crystal	symmetry	system	functional	result
Fe₃Co₅	I4/mmm	-	WC	magnetic moment per atom 1.85 μ_B/atom
2H delafossite CuAlO₂	-	(10-10)-oriented surface, 4.9 Å thick layer	N12-SX	calculated energy band gap 2.83 eV